First-principles data

Te₃SO₁₂ (space group P1̄, no. 2), scheme: MBD, parts: layers | HSE06+MBD (on r²SCAN+D4's structures) | exfoliation energy from HSE06 with many-body dispersion: 10.7 meV Å⁻²